Q: What does r²SCAN give for Al11 Ni2 Ti3 in I4/mmm, tetragonal?
A: The bulk elastic modulus is 124 GPa.

Task: estimate the r²SCAN result for Ba2 O6 Ta1 Ti1 in Fm3̄m, cubic.
Answer: bulk elastic modulus 173 GPa

Q: What does GGA-PBE give for B6 Th1 in Pm3̄m, cubic (no spin)?
A: The bulk elastic modulus is 198 GPa.

Q: What does r²SCAN give for Ga3 Ir2 Ni1 Th3 in P6̄2m, hexagonal?
A: The bulk elastic modulus is 131 GPa.

Task: estimate the r²SCAN result for As1 Bi2 Rh4 Sb1 in Pm, monoclinic.
Answer: bulk elastic modulus 126 GPa

Q: What does r²SCAN give for Ge2 Pt1 in Fm3̄m, cubic?
A: The bulk elastic modulus is 131 GPa.

Q: What does r²SCAN give for N5 Nb4 Y1 in R3̄m, rhombohedral?
A: The bulk elastic modulus is 296 GPa.

Q: What does r²SCAN give for Eu2 Pb1 Sn1 Te4 in P4/mmm, tetragonal?
A: The bulk elastic modulus is 40 GPa.